Simulation summary

1. Ni$_{17}$B$_{8}$ [Fm$\bar{3}$m]: revTPSS cell volume per atom 9.2 Å^3/atom
2. Cu$_{3}$Te$_{4}$ [P$\bar{3}$m1]: r2SCAN+rVV10 crystal density 6.77 g/cm3, cohesive energy 3.15 eV/atom, density of states at the Fermi energy 0.45 per eV per atom
3. CoPt2 [C2/m]: DFT (r2SCAN) (remark: the magnetic order is undecided) magnetic moment 0.90 Bohr magnetons per atom
4. KGaGeSe4 [I-4]: r2SCAN+rVV10 E$_{hull}$ (compound itself excluded from the hull) 70 meV per atom
5. Lu15Ti7WO39(OH) [P1]: r2SCANh formation energy -3.50 eV/atom
6. Ba$_{3}$In$_{2}$Sn$_{2}$Cl$_{2}$ [P6$_{3}$/mmc]: r2SCAN+rVV10 magnetic moment 0.00 Bohr magnetons per atom
7. BaTe [P6$_{3}$/mmc]: r2SCAN+rVV10 magnetic moment 0.00 Bohr magnetons per atom
8. ordered Na$_{2}$BaMg$_{0.75}$Zn$_{0.25}$P$_{2}$O$_{8}$ [P$\bar{1}$]: DFT (r2SCAN) magnetic moment 0.00 Bohr magnetons per atom
9. Zr$_{3}$GeO [Cmcm]: DFT (r2SCAN) cell volume per atom 16.8 Å^3/atom
10. ZrRuTe$_{2}$ [Pmna]: DFT (r2SCAN) cell volume per atom 26.3 Å^3/atom
11. Mn$_{2}$Co$_{3}$Ni [Cmmm], (130)-oriented surface: DFT (r2SCAN) surface energy per unit area 2.31 J/m^2
12. RbY$_{2}$Au$_{4}$ [I4/mmm]: DFT (r2SCAN) cell volume per atom 25.2 Å^3/atom
13. Li$_{2}$Ni$_{2}$Ga$_{3}$ [R$\bar{3}$m]: DFT (r2SCAN) theoretical energy band gap 0.00 eV
14. Pr4Ru3Rh12Hg9B8 [P-62m]: DFT (r2SCAN) crystal density 11.30 g/cm3, E$_{hull}$ (compound itself excluded from the hull) 29 meV per atom, density of states at the Fermi energy 0.40 per eV per atom
15. V3SbTe2 [Cmcm]: r2SCAN+D4 modulus of rigidity 43 GPa, Young modulus 108 GPa
16. Mg$_{11}$CdZn$_{12}$O$_{24}$ [Pm]: r2SCAN+rVV10 electron effective mass 0.30 m_0
17. Cs$_{2}$Cu$_{2}$TiGeO$_{6}$ [P2$_{1}$/m]: DFT (r2SCAN) formation energy -1.86 eV/atom
18. CsZr$_{18}$Se$_{4}$S$_{12}$ [Cmmm]: DFT (r2SCAN) magnetic moment 0.00 Bohr magnetons per atom
19. KCo$_{4}$Al$_{2}$As$_{2}$ [P4/mmm]: DFT (r2SCAN) crystal density 5.52 g/cm3, E$_{hull}$ (compound itself excluded from the hull) 117 meV per atom, cohesive energy 3.96 eV/atom, density of states at the Fermi energy 0.41 per eV per atom
20. Ga$_{2}$SiO$_{3}$ [P4/n]: DFT (r2SCAN) crystal density 3.46 g/cm3, E$_{hull}$ (compound itself excluded from the hull) 160 meV per atom, cohesive energy 5.08 eV/atom
21. LiTaIr$_{2}$ [Fm$\bar{3}$m]: DFT (r2SCAN) formation energy -0.68 eV/atom
22. TaNb$_{2}$O$_{7}$F [Pmmn]: DFT (r2SCAN) crystal density 5.23 g/cm3, E$_{hull}$ (compound itself excluded from the hull) 52 meV per atom, cohesive energy 6.76 eV/atom
23. Ba3SrGa2Sb2O12 [Pn-3m], K on Ba's site: r2SCAN, against HSE06's band edges depth of the impurity acceptor level above the top of the valence band 0.50 eV, energy separation between the deepest defect level and the nearest band edge 0.50 eV
24. RbCdAs [P4/nmm]: G0W0 with spin-orbit coupling theoretical energy band gap 0.89 eV
25. CsTa28Nb16Bi8 [Cmmm]: DFT (r2SCAN) magnetic moment 0.00 Bohr magnetons per atom
26. Mg$_{2}$MnNi$_{2}$Cu [Cmcm], (021)-oriented surface: DFT (r2SCAN) vacuum work function 3.63 eV
27. AlMoO$_{4}$ [C2/m]: DFT (r2SCAN) magnetic moment 0.00 Bohr magnetons per atom
28. W$_{2}$Re$_{5}$Fe$_{6}$ [R$\bar{3}$m]: DFT (r2SCAN) bulk modulus B 238 GPa
29. EuB$_{2}$O$_{4}$ [Pccn]: DFT (r2SCAN) crystal density 4.94 g/cm3, E$_{hull}$ (compound itself excluded from the hull) 11 meV per atom, cohesive energy 6.57 eV/atom; vs observed: EuB2O4 (Pbcn): density = 4.61 g/cm³
30. KB4CN3 [P-6m2]: DFT (r2SCAN) crystal density 1.77 g/cm3, E$_{hull}$ (compound itself excluded from the hull) 28 meV per atom, cohesive energy 6.26 eV/atom
31. Pd2VO6 [P42/mnm], neutral O vacancy: DFT (r2SCAN) ΔM$_{tot}$ per vacancy 2.06 μ_B
32. Cd$_{2}$(OH)F$_{3}$·H$_{2}$O [P1]: r2SCAN+rVV10 cell volume per atom 10.9 Å^3/atom